Calculated properties

Compound  Case  Method  Remark  Result
a free-standing (100) film of 6 cation layers cut from polar orthorhombic (Pca21) ZrO2  polar axis c, 2×1 cell, bare  PBEsol on r2SCAN+rVV10 geometries  not checked against measurements  surface energy σ (mean of both faces) 1.46 J m⁻²; ΔE_tot w.r.t. the bulk P21/c phase 442.3 meV per cation; energy of the parent bulk crystal relative to the bulk monoclinic (P21/c) phase 52.3 meV per cation; size of the vacuum-level shift from one face to the other 0.00 eV
vacuum-separated HfO2 (112) slab containing 12 cation planes and constructed from the tetragonal structure (space group P42/nmc)  hkl relative to a 3.6 Å × 3.6 Å × 5.2 Å cell, unpassivated, symmetry enforced  LDA on r2SCAN+rVV10 geometries  not checked against measurements; keeps its phase only while its symmetry is held  surface energy σ (mean of both faces) 1.92 J m⁻²; ΔE_tot w.r.t. the bulk P21/c phase 477.1 meV per cation; size of the vacuum-level shift from one face to the other 0.00 eV
slab model of the monoclinic Hf0.5Zr0.5O2 (110) surface (P21/c, free-standing, 8 cation layers)  alternate-plane Hf/Zr ordering, ε_biaxial = -1.5%, bare surfaces  r2SCAN+rVV10  not checked against measurements  surface energy σ (mean of both faces, relative to the equally strained crystal) 1.89 J m⁻²; energy difference ΔE relative to the undeformed monoclinic (P21/c) bulk crystal 562.0 meV per cation; bulk energy change from the unstrained monoclinic (P21/c) phase to the parent crystal at the slab's strain 16.9 meV per cation; size of the vacuum-level shift from one face to the other 0.05 eV